Computed values

Task: estimate the r²SCAN+rVV10 with HSE06 band edges result for a substitutional Zr impurity at the La site in La3CuGeSe7 (P63, No. 173).
Answer: transition level ε(+/0) measured from the VBM 1.63 eV and transition level ε(+/0) measured down from the CBM 0.52 eV